[rigid-ion Morse (force field)] ordered Ge0.5Si0.5O2 (P21/c), under uniaxial strain of +0.75% in the [001] direction: elastic strain energy = 0.539 meV per atom, uniaxial stress σ (positive in tension) = 2.673 GPa
[DFT-PBEsol] Ga6AlN3As4 (R3m), +2% biaxial strain in the (0001) plane: elastic strain energy = 7.342 meV per atom, mean in-plane stress σ∥ (positive = tensile) = 3.251 GPa